DFT results

At the RPA@PBEsol//r2SCAN+rVV10 level, EtSH adsorbed on Mo(110), with half a layer of O in threefold hollows (2×1) (molecular adsorption, coverage 0.89 nm⁻²) (remark: not checked against measurements; at best metastable, as a reacted form is lower in r2SCAN+rVV10) shows an adsorption energy E_ads (negative = exothermic) of -0.96 eV.
At the r2SCAN+rVV10 level, CH3F on an otherwise clean W(110) surface (molecular adsorption, coverage 0.88 nm⁻²) (remark: this method missed its lab check) shows an adsorption energy E_ads (negative = exothermic) of -0.47 eV.